We ran r2SCAN+rVV10 on TaIr (Pmma, No. 51) (remark: doubtful: it includes the strain energy of another functional's geometry) and found that its ΔEf is -0.6 eV/atom.
When SnBiTe3 (P21/m, No. 11) is calculated with PET-MAD-S 1.6 (machine-learned potential), the lowest zone-centre optic mode frequency (negative when imaginary) is 33.07 cm^-1.